Computed values

compound  space group  functional  volume [Å^3/atom]
Ba₂Ca₂Al₃Si₃  Amm2  DFT-PBE  27